Computed values

| Formula | Space group | Theory | Ratio of absorption cross-section to particle volume for a small sphere suspended in water at wavelengths of 400 to 700 nm [μm²/μm³] | Ratio of absorption cross-section to particle volume for a small sphere suspended in water at wavelengths of 700 to 1350 nm [μm²/μm³] |
|---|---|---|---|---|
| Zn$_{2}$Ni$_{4}$Y$_{3}$ | Amm2 | r²SCAN | 18 | 4.9 |
| MgAg2In | P63/mmc | r²SCAN | 11 | 6.7 |
| Al$_{14}$Ni | P4$_{2}$/mnm | r²SCAN | 3.9 | 0.86 |
| GaCuSr | P2$_{1}$3 | r²SCAN | 23 | 4.8 |
| La2Pt4GeP3 | P-4m2 | r²SCAN | 15 | 8.0 |
| ZnIrCoNb | F-43m | r²SCAN | 6.7 | 3.5 |
| Al$_{2}$GaZn$_{2}$ | C2/m | r²SCAN | 3.5 | 1.0 |
| Sc2Pd8P | Immm | r²SCAN | 13 | 5.5 |
| CuIrB | Fdd2 | r²SCAN | 13 | 5.1 |
| SnTi$_{2}$ZrC | P4/mmm | r²SCAN | 12 | 5.6 |
| AlNiSrSi$_{2}$ | I-4m2 | r²SCAN | 14 | 7.1 |
| Zn$_{6}$ScY$_{2}$ | P6/mmm | r²SCAN | 27 | 6.4 |
| Zn$_{3}$Ca$_{2}$Sr | P4/mmm | r²SCAN | 34 | 7.8 |
| Zn$_{6}$RhMg | P6/mmm | r²SCAN | 11 | 3.7 |
| Al$_{3}$AgMg$_{2}$ | P6$_{3}$/mmc | r²SCAN | 7.7 | 2.3 |
| ZnZr$_{3}$S | Cmcm | r²SCAN | 16 | 5.8 |